Computed values

Compound  Case  Functional  Remark  Result
(100) slab of the tetragonal P42/nmc polymorph of ZrO2 between short-circuited Pt(110) capacitor plates  8 cation planes, same lattice as the polar phase, pseudocubic indices, fourfold axis parallel to the film plane along the polar phase's long axis, fcc Pt electrodes strained onto the film, abrupt monodomain  TASK on r2SCAN+rVV10 geometries  the same calculation in HSE06 missed its lab check; the electrode is strained by up to 5.3%; an electrode reconstructed  mean of the top- and bottom-electrode barrier heights for electrons 2.29 eV; EF − E_VBM (mean of both interfaces) 3.00 eV
ferroelectric Pca2_1 Hf0.5Zr0.5O2(001) film sandwiched between W(110) electrodes under short-circuit conditions  t = 8 cation layers, cation-ordered, W (bcc) strained to lattice-match the film, abrupt monodomain model, P = 0 for cubic fluorite, upper interface with Al on every outermost cation site and 1/2 V_O per site, P up (toward the upper interface)  LDA on r2SCAN+rVV10 geometries  the same calculation in HSE06 missed its lab check  electron barrier Φe at the interface with positive bound polarization charge 1.32 eV
VN/Al0.86B0.14N/VN stack in short circuit ((0001)-oriented wurtzite film, V-terminated (111) electrodes)  thickness: 8 cation planes, alloy ordering: zigzag chains of the minority cation, electrodes: B1 VN strained to the film, domain state: single  spin-polarized r2SCAN+rVV10 on geometries relaxed without spin  the same calculation in HSE06 missed its lab check; an interface reacted; sensitive to spin  electron Schottky barrier height with polarization pointing away from the interface 2.18 eV; electron barrier Φe at the interface with positive bound polarization charge 2.37 eV; hole barrier Φh at the interface with negative bound polarization charge 2.93 eV; depth of the valence-band maximum below the electrode Fermi level (P toward the interface) 2.74 eV
TiN/Al0.67Sc0.33N/TiN stack in short circuit ((0001)-oriented wurtzite film, Ti-terminated (111) electrodes)  N = 8 cation planes, zigzag-chain ordered alloy, rock-salt TiN electrodes strained to the film, abrupt, single domain, Mo monolayer in place of the first-plane electrode metal at the top interface, polarization pointing away from the bottom interface  TASK on r2SCAN+rVV10 geometries  the same calculation in HSE06 missed its lab check; the electrode is strained by up to 5.6%  electron Schottky barrier height with polarization pointing away from the interface 0.92 eV; electron barrier Φe at the interface with positive bound polarization charge 2.08 eV; hole barrier Φh at the interface with negative bound polarization charge 3.09 eV; depth of the valence-band maximum below the electrode Fermi level (P toward the interface) 1.94 eV
short-circuited capacitor of tetragonal P4mm PbTiO3 (001) between a SrO-terminated SrRuO3(001) bottom electrode and a SrO-terminated SrMoO3(001) top electrode  17 cation planes thick, ending in TiO2, cubic perovskite SrRuO3 and cubic perovskite SrMoO3 strained to fit the film, abrupt single-domain model, polarized away from the top interface  spin-polarized r2SCAN+rVV10 on geometries relaxed without spin  the same calculation in HSE06 missed its lab check; carriers spilled into the film in r2SCAN+rVV10, so barriers and fields reflect a pinned band edge, not the interface  electron Schottky barrier height with polarization pointing away from the interface 0.86 eV; electron barrier Φe at the interface with positive bound polarization charge -0.41 eV; hole barrier Φh at the interface with negative bound polarization charge 1.12 eV; depth of the valence-band maximum below the electrode Fermi level (P toward the interface) 2.39 eV
a shorted capacitor of polar (Pca21) Hf0.5Zr0.5O2 (111) between Pt(111) electrodes  6 cation planes thick, ordered alloy, fcc Pt strained to fit the film, abrupt single-domain model, polarization counted from cubic fluorite, with Ta in place of all the outermost cations and 1/2 O added for each outermost cation at its top interface, polarized toward the top interface  r2SCAN+rVV10  the same calculation in HSE06 missed its lab check; an electrode reconstructed  electron Schottky barrier height with polarization pointing away from the interface 2.27 eV; electron barrier Φe at the interface with positive bound polarization charge 1.99 eV; hole barrier Φh at the interface with negative bound polarization charge 2.32 eV; depth of the valence-band maximum below the electrode Fermi level (P toward the interface) 2.59 eV
wurtzite Al0.67Sc0.33N(0001) film sandwiched between two Pt(111) electrodes under short-circuit boundary conditions  8 cation planes, ordered alloy, rarer cation in zigzag chains, fcc Pt strained to fit, abrupt single-domain slab, top electrode terminated by an Ta plane in place of its first Pt plane, P pointing toward the top interface  LDA on r2SCAN+rVV10 geometries  the same calculation in HSE06 missed its lab check; an electrode reconstructed  electron Schottky barrier height with polarization pointing away from the interface 1.53 eV; electron barrier Φe at the interface with positive bound polarization charge 1.45 eV; hole barrier Φh at the interface with negative bound polarization charge 1.23 eV; depth of the valence-band maximum below the electrode Fermi level (P toward the interface) 1.31 eV
short-circuited RuAl(110)/Hf0.5Zr0.5O2(001)/RuAl(110) capacitor with a ferroelectric Pca2_1 film  10-cation-layer film, cation-ordered, RuAl electrodes (CsCl structure) strained to the film's lattice, monodomain, sharp interfaces, polarization referenced to the cubic fluorite phase  LDA on r2SCAN+rVV10 geometries  the same calculation in HSE06 missed its lab check  electron Schottky barrier height with polarization pointing away from the interface 1.34 eV; electron barrier Φe at the interface with positive bound polarization charge 1.39 eV; hole barrier Φh at the interface with negative bound polarization charge 2.65 eV; depth of the valence-band maximum below the electrode Fermi level (P toward the interface) 2.60 eV
a shorted capacitor of polar (Pca21) HfO2 (001) between W(110) electrodes  8 cation planes thick, bcc W strained to fit the film, abrupt single-domain model, polarization counted from cubic fluorite, with 1/2 O removed for each outermost cation at its top interface, polarized away from the top interface  RPBE on r2SCAN+rVV10 geometries  the same calculation in HSE06 missed its lab check  electron Schottky barrier height with polarization pointing away from the interface 1.71 eV; electron barrier Φe at the interface with positive bound polarization charge 2.22 eV; hole barrier Φh at the interface with negative bound polarization charge 2.88 eV; depth of the valence-band maximum below the electrode Fermi level (P toward the interface) 2.36 eV
short-circuited TiN(111)/Hf0.5Zr0.5O2(001)/TiN(111) capacitor with a polar Pca2_1 film and N-terminated electrodes  8 cation planes thick, ordered alloy, rock-salt TiN strained to fit the film, abrupt single-domain model, polarization counted from cubic fluorite, with 1 O added for each outermost cation at its top interface, polarized toward the top interface  PBEsol on r2SCAN+rVV10 geometries  the same calculation in HSE06 missed its lab check; an electrode reconstructed  electron Schottky barrier height with polarization pointing away from the interface 1.85 eV; electron barrier Φe at the interface with positive bound polarization charge 2.01 eV; hole barrier Φh at the interface with negative bound polarization charge 2.18 eV; depth of the valence-band maximum below the electrode Fermi level (P toward the interface) 2.03 eV
MFM capacitor of tetragonal (P4mm) PbZr0.5Ti0.5O3 (001) with its TiN(001) top and bottom electrodes shorted  17 cation planes thick, ending in PbO, ordered alloy, rock-salt TiN strained to fit the film, abrupt single-domain model  spin-polarized r2SCAN+rVV10 on geometries relaxed without spin  the same calculation in HSE06 missed its lab check; the electrode is strained by up to 5.5%; sensitive to spin; a band edge is near the Fermi level in r2SCAN+rVV10, so carriers may spill into the film; electrons in the film probably pin an interface's barrier  electron Schottky barrier height with polarization pointing away from the interface 0.03 eV; electron barrier Φe at the interface with positive bound polarization charge 0.48 eV; hole barrier Φh at the interface with negative bound polarization charge 2.76 eV; depth of the valence-band maximum below the electrode Fermi level (P toward the interface) 2.32 eV
(100) slab of the tetragonal P42/nmc polymorph of ZrO2 between short-circuited Ir(110) capacitor plates  8 cation planes, same lattice as the polar phase, pseudocubic indices, fourfold axis parallel to the film plane along the polar phase's long axis, fcc Ir electrodes strained onto the film, abrupt monodomain  HSE06 band edges on the r2SCAN+rVV10 line-up  this method missed its lab check  mean of the top- and bottom-electrode barrier heights for electrons 2.31 eV; EF − E_VBM (mean of both interfaces) 3.44 eV
ferroelectric Pca2_1 Hf0.5Zr0.5O2(111) film sandwiched between Ru(0001) electrodes under short-circuit conditions  6 cation planes thick, ordered alloy, hcp Ru strained to fit the film, abrupt single-domain model, polarization counted from cubic fluorite, with Sc in place of all the outermost cations and 1/2 O removed for each outermost cation at its top interface, polarized away from the top interface  r2SCAN+rVV10  the same calculation in HSE06 missed its lab check  electron Schottky barrier height with polarization pointing away from the interface 2.18 eV; electron barrier Φe at the interface with positive bound polarization charge 1.99 eV; hole barrier Φh at the interface with negative bound polarization charge 2.38 eV; depth of the valence-band maximum below the electrode Fermi level (P toward the interface) 2.57 eV
ferroelectric Pca2_1 ZrO2(001) film sandwiched between Mo(110) electrodes under short-circuit conditions  8 cation planes thick, bcc Mo strained to fit the film, abrupt single-domain model, polarization counted from cubic fluorite, with 1/2 O removed for each outermost cation at its top interface, polarized toward the top interface  r2SCAN+rVV10  the same calculation in HSE06 missed its lab check  electron Schottky barrier height with polarization pointing away from the interface 1.38 eV; electron barrier Φe at the interface with positive bound polarization charge 1.04 eV; hole barrier Φh at the interface with negative bound polarization charge 3.04 eV; depth of the valence-band maximum below the electrode Fermi level (P toward the interface) 3.39 eV
short-circuited TaN(111)/Hf0.5Zr0.5O2(001)/TaN(111) capacitor with a polar Pca2_1 film and Ta-terminated electrodes  8 cation planes thick, ordered alloy, rock-salt TaN strained to fit the film, abrupt single-domain model, polarization counted from cubic fluorite, with 1/2 O added and 1/2 H added for each outermost cation at its top interface, polarized toward the top interface  LDA on r2SCAN+rVV10 geometries  the same calculation in HSE06 missed its lab check; an electrode reconstructed  electron Schottky barrier height with polarization pointing away from the interface 0.76 eV; electron barrier Φe at the interface with positive bound polarization charge 1.07 eV; hole barrier Φh at the interface with negative bound polarization charge 3.22 eV; depth of the valence-band maximum below the electrode Fermi level (P toward the interface) 2.92 eV
ferroelectric Pca2_1 HfO2(111) film sandwiched between Ru(0001) electrodes under short-circuit conditions  6 cation planes thick, hcp Ru strained to fit the film, abrupt single-domain model, polarization counted from cubic fluorite, with 1/2 O removed and 1/2 N added for each outermost cation at its top interface, polarized toward the top interface  HSE06 band edges on the r2SCAN+rVV10 line-up  this method missed its lab check  electron Schottky barrier height with polarization pointing away from the interface 2.46 eV; electron barrier Φe at the interface with positive bound polarization charge 2.34 eV; hole barrier Φh at the interface with negative bound polarization charge 3.65 eV; depth of the valence-band maximum below the electrode Fermi level (P toward the interface) 3.77 eV
metal-ferroelectric-metal stack of (111)-oriented Pca2_1 Hf0.5Zr0.5O2 and Rh(111) electrodes at zero bias  6 cation planes thick, ordered alloy, fcc Rh strained to fit the film, abrupt single-domain model, polarization counted from cubic fluorite, with 1/2 H added for each outermost cation at its top interface, polarized toward the top interface  RPBE on r2SCAN+rVV10 geometries  the same calculation in HSE06 missed its lab check  electron Schottky barrier height with polarization pointing away from the interface 1.86 eV; electron barrier Φe at the interface with positive bound polarization charge 1.95 eV; hole barrier Φh at the interface with negative bound polarization charge 2.28 eV; depth of the valence-band maximum below the electrode Fermi level (P toward the interface) 2.19 eV
short-circuited TiN(111)/HfO2(001)/TiN(111) capacitor with a polar Pca2_1 film and Ti-terminated electrodes  10 cation layers thick, TiN (NaCl structure) strained to the film's in-plane lattice, single-domain state, abrupt interfaces, polarization zero at cubic fluorite  TASK on r2SCAN+rVV10 geometries  the same calculation in HSE06 missed its lab check  electron Schottky barrier height with polarization pointing away from the interface 1.55 eV; electron barrier Φe at the interface with positive bound polarization charge 1.62 eV; hole barrier Φh at the interface with negative bound polarization charge 4.28 eV; depth of the valence-band maximum below the electrode Fermi level (P toward the interface) 4.22 eV
shorted capacitor of tetragonal (P42/nmc) HfO2 (100) between O-ended RuO2(100) electrodes  8 cation planes thick, clamped to the polar phase's lattice, pseudocubic indices, fourfold axis in the plane along the polar phase's long axis, rutile RuO2 strained to fit the film, abrupt single-domain model  PBEsol on r2SCAN+rVV10 geometries  the same calculation in HSE06 missed its lab check; the film's middle turned polar; an electrode reconstructed  mean of the top- and bottom-electrode barrier heights for electrons 2.62 eV; EF − E_VBM (mean of both interfaces) 1.73 eV
a shorted capacitor of polar (Pca21) ZrO2 (001) between Ti-ended TiN(111) electrodes  8 cation planes thick, rock-salt TiN strained to fit the film, abrupt single-domain model, polarization counted from cubic fluorite, with 1/2 O removed and 1/2 N added for each outermost cation at its top interface, polarized away from the top interface  HSE06 band edges on the r2SCAN+rVV10 line-up  this method missed its lab check; a band edge is near the Fermi level in r2SCAN+rVV10, so carriers may spill into the film; electrons in the film probably pin an interface's barrier  electron Schottky barrier height with polarization pointing away from the interface 1.37 eV; electron barrier Φe at the interface with positive bound polarization charge 0.65 eV; hole barrier Φh at the interface with negative bound polarization charge 4.19 eV; depth of the valence-band maximum below the electrode Fermi level (P toward the interface) 4.92 eV
short-circuited bottom SrRuO3(001) (SrO-terminated) / tetragonal P4mm BaTiO3(001) / top Pd(001) capacitor  17 cation planes, TiO2-terminated, cubic perovskite SrRuO3 and fcc Pd electrodes strained to the film, abrupt single-domain model, P down, away from the top interface  spin-polarized r2SCAN+rVV10 on geometries relaxed without spin  the same calculation in HSE06 missed its lab check; sensitive to spin; a band edge is near the Fermi level in r2SCAN+rVV10, so carriers may spill into the film  electron Schottky barrier height with polarization pointing away from the interface 0.53 eV; electron barrier Φe at the interface with positive bound polarization charge 0.07 eV; hole barrier Φh at the interface with negative bound polarization charge 1.69 eV; depth of the valence-band maximum below the electrode Fermi level (P toward the interface) 2.15 eV
a shorted capacitor of polar (Pca21) Hf0.5Zr0.5O2 (001) between Hf-ended HfN(111) electrodes  8 cation planes thick, ordered alloy, rock-salt HfN strained to fit the film, abrupt single-domain model, polarization counted from cubic fluorite  TASK on r2SCAN+rVV10 geometries  the same calculation in HSE06 missed its lab check; the electrode is strained by up to 5.3%; the film became distorted at an interface  electron barrier Φe at the interface with positive bound polarization charge 0.53 eV
short-circuited Ni(001)/PbZr0.5Ti0.5O3(001)/Ni(001) capacitor with a tetragonal P4mm film  17-cation-layer film ending in PbO, ordered cation arrangement, fcc Ni coherently strained to the film, monodomain  r2SCAN+rVV10  the same calculation in HSE06 missed its lab check; an interface reacted  electron Schottky barrier height with polarization pointing away from the interface 1.16 eV; electron barrier Φe at the interface with positive bound polarization charge 1.09 eV; hole barrier Φh at the interface with negative bound polarization charge 1.64 eV; depth of the valence-band maximum below the electrode Fermi level (P toward the interface) 1.71 eV
short-circuited Cr(001)/PbTiO3(001)/Cr(001) capacitor with a tetragonal P4mm film  16 cation planes thick, ending in TiO2 below and PbO above, bcc Cr strained to fit the film, abrupt single-domain model, polarized toward the top interface  RPBE on r2SCAN+rVV10 geometries  the same calculation in HSE06 missed its lab check; carriers spilled into the film in r2SCAN+rVV10, so barriers and fields reflect a pinned band edge, not the interface  electron Schottky barrier height with polarization pointing away from the interface 0.28 eV; electron barrier Φe at the interface with positive bound polarization charge -0.14 eV; hole barrier Φh at the interface with negative bound polarization charge 1.49 eV; depth of the valence-band maximum below the electrode Fermi level (P toward the interface) 1.91 eV
a shorted capacitor of polar (Pca21) HfO2 (001) between Mo(110) electrodes  8 cation planes thick, bcc Mo strained to fit the film, abrupt single-domain model, polarization counted from cubic fluorite, with 1 O removed for each outermost cation at its top interface, polarized away from the top interface  r2SCAN+rVV10  the same calculation in HSE06 missed its lab check  electron Schottky barrier height with polarization pointing away from the interface 1.65 eV; electron barrier Φe at the interface with positive bound polarization charge 2.39 eV; hole barrier Φh at the interface with negative bound polarization charge 3.35 eV; depth of the valence-band maximum below the electrode Fermi level (P toward the interface) 2.62 eV
ferroelectric Pca2_1 ZrO2(001) film sandwiched between W(110) electrodes under short-circuit conditions  8 cation planes thick, bcc W strained to fit the film, abrupt single-domain model, polarization counted from cubic fluorite, with 1 O added for each outermost cation at its top interface, polarized away from the top interface  r2SCAN+rVV10  the same calculation in HSE06 missed its lab check  electron Schottky barrier height with polarization pointing away from the interface 1.93 eV; electron barrier Φe at the interface with positive bound polarization charge 1.95 eV; hole barrier Φh at the interface with negative bound polarization charge 2.49 eV; depth of the valence-band maximum below the electrode Fermi level (P toward the interface) 2.47 eV
MFM capacitor of tetragonal (P4mm) PbZr0.5Ti0.5O3 (001) with its TiC(001) top and bottom electrodes shorted  17 cation planes thick, ending in (Zr,Ti)O2, ordered alloy, rock-salt TiC strained to fit the film, abrupt single-domain model  HSE06 band edges on the r2SCAN+rVV10 line-up  this method missed its lab check; the electrode is strained by up to 7.7%; carriers spilled into the film in r2SCAN+rVV10, so barriers and fields reflect a pinned band edge, not the interface  electron Schottky barrier height with polarization pointing away from the interface 1.34 eV; electron barrier Φe at the interface with positive bound polarization charge 0.07 eV; hole barrier Φh at the interface with negative bound polarization charge 2.21 eV; depth of the valence-band maximum below the electrode Fermi level (P toward the interface) 3.48 eV
MFM capacitor at 0 V (ferroelectric: Pca21 Hf0.5Zr0.5O2 (001), both electrodes: Si-terminated CoSi2 (001))  8 cation planes thick, ordered alloy, fluorite-type CoSi2 strained to fit the film, abrupt single-domain model, polarization counted from cubic fluorite, with 1 O added for each outermost cation at its top interface, polarized away from the top interface  PBEsol with a finer k-mesh on r2SCAN+rVV10 geometries  the same calculation in HSE06 missed its lab check; the electrode is strained by up to 5.1%  electron Schottky barrier height with polarization pointing away from the interface 1.24 eV; electron barrier Φe at the interface with positive bound polarization charge 1.28 eV; hole barrier Φh at the interface with negative bound polarization charge 2.78 eV; depth of the valence-band maximum below the electrode Fermi level (P toward the interface) 2.73 eV
MFM capacitor of wurtzite-structure Al0.67Sc0.33N (0001) on Mo(110) and under Al(111), with the electrodes shorted  8 cation planes thick, ordered alloy with zigzag chains of the rarer cation, bcc Mo and fcc Al strained to fit the film, abrupt single-domain model, polarized toward the top interface  LDA on r2SCAN+rVV10 geometries  the same calculation in HSE06 missed its lab check  electron Schottky barrier height with polarization pointing away from the interface 0.75 eV; electron barrier Φe at the interface with positive bound polarization charge 0.76 eV; hole barrier Φh at the interface with negative bound polarization charge 2.02 eV; depth of the valence-band maximum below the electrode Fermi level (P toward the interface) 2.01 eV
short-circuited MoN/wz-Zn0.67Mg0.33O/MoN heterostructure (Mo-terminated electrodes, all layers (0001)-oriented)  8 cation planes thick, ordered alloy with zigzag chains of the rarer cation, NiAs-type MoN strained to fit the film, single domain  RPBE on r2SCAN+rVV10 geometries  the same calculation in HSE06 missed its lab check; an interface reacted; carriers spilled into the film in r2SCAN+rVV10, so barriers and fields reflect a pinned band edge, not the interface  electron Schottky barrier height with polarization pointing away from the interface -0.45 eV; electron barrier Φe at the interface with positive bound polarization charge -0.86 eV; hole barrier Φh at the interface with negative bound polarization charge 2.29 eV; depth of the valence-band maximum below the electrode Fermi level (P toward the interface) 2.70 eV
short-circuited Pd(001)/PbZr0.5Ti0.5O3(001)/Pd(001) capacitor with a tetragonal P4mm film  17-cation-layer film ending in PbO, ordered cation arrangement, fcc Pd coherently strained to the film, monodomain  PBEsol on r2SCAN+rVV10 geometries  the same calculation in HSE06 missed its lab check; an interface reacted  electron Schottky barrier height with polarization pointing away from the interface 1.56 eV; electron barrier Φe at the interface with positive bound polarization charge 1.78 eV; hole barrier Φh at the interface with negative bound polarization charge 0.83 eV; depth of the valence-band maximum below the electrode Fermi level (P toward the interface) 0.61 eV
wurtzite Al0.86Sc0.14N(0001) film sandwiched between two Ni(111) electrodes under short-circuit boundary conditions  single-domain ordered-alloy slab with 8 cation planes, minority cations forming zigzag chains, fcc nickel strained to fit the slab, atomically abrupt interfaces  r2SCAN+rVV10  the same calculation in HSE06 missed its lab check  electron Schottky barrier height with polarization pointing away from the interface 2.03 eV; electron barrier Φe at the interface with positive bound polarization charge 2.28 eV; hole barrier Φh at the interface with negative bound polarization charge 1.89 eV; depth of the valence-band maximum below the electrode Fermi level (P toward the interface) 1.64 eV